Q: What does r²SCAN+rVV10 give for wurtzite Al0.75Sc0.25N co-doped with Mg (4.17% of cation sites) and Zr (4.17% of cation sites) (stress-free, one quasi-random Al32Sc12Zr2Mg2N48 cell, lowest unconstrained path found for polarization reversal in 48 formula units)?
A: The volume per cation site (at the transition state) is 23.21 Å³, the c/a ratio (at the transition state) is 1.514 and the theoretical band gap (at the transition state) is 3.16 eV.

Task: estimate the r²SCAN+rVV10 result for wurtzite AlN co-doped with Ca (16.7% of cation sites) and Ti (16.7% of cation sites) ((0001) film at -2% biaxial strain, one quasi-random Al32Ca8Ti8N48 cell, lowest unconstrained path found for polarization reversal in 48 formula units).
Answer: volume per cation site (at the transition state) 23.09 Å³, c/a ratio (at the transition state) 1.651 and theoretical band gap (at the transition state) 1.79 eV

Q: What does r²SCAN+rVV10 give for In-doped wurtzite GaN with In on 8.33% of cation sites ((0001) film at +3% biaxial strain, one quasi-random Ga44In4N48 cell, lowest unconstrained path found for polarization reversal in 48 formula units)?
A: The volume per cation site (at the transition state) is 24.52 Å³, the c/a ratio (at the transition state) is 1.571 and the theoretical band gap (at the transition state) is 1.67 eV.

Q: What does r²SCAN+rVV10 give for layered hexagonal GaN doped with 16.7 cat% In, held flat (clamped to the wurtzite phase's (0001) plane at -3% biaxial strain, one quasi-random Ga40In8N48 cell)?
A: The volume per cation site is 25.51 Å³, the c/a ratio is 1.904 and the mean in-plane stress (positive if tensile) is -13.6 GPa.